DFT results

## MoPd4 [R-3m, rhombohedral], under biaxial strain of -1.5% in the (0001) plane
PBEsol results
remark: without LO-TO splitting
highest optical phonon frequency at Γ: 245 1/cm

## LiCuGa2Se3S [Cm, monoclinic]
PBEsol results
B0: 57 GPa

## full-Heusler FeCo2In
PBEsol results
remark: without LO-TO splitting
highest optical phonon frequency at Γ: 246 1/cm

## TiZrB2 [Amm2, orthorhombic], lattice parameters set to TiTaB2 values
HSE06 results
calculated Eg: 0.00 eV